Computed values

| formula | system | method | remark | result |
|---|---|---|---|---|
| 1T-HfS2 monolayer, free-standing, with one top-side S point vacancy and one Ag atom | at its adsorption site for approach from above | r2SCAN+rVV10 | the spin state depends on the k-mesh | Ag magnetic moment (Hirshfeld) 0.01 μB; total spin moment of the cell 1 μB |
| oxygen-deficient Pb-doped rutile TiO2 (1 Ti-site Pb and 1 O vacancy in 12 f.u.) | min-energy config. found, stress = 0, SG Pm | DFT-LDA | not checked against measurements; the rutile cell is partly reconstructed; the rutile cell can't hold a distortion that may lower it | computed energy band gap 2.0 eV |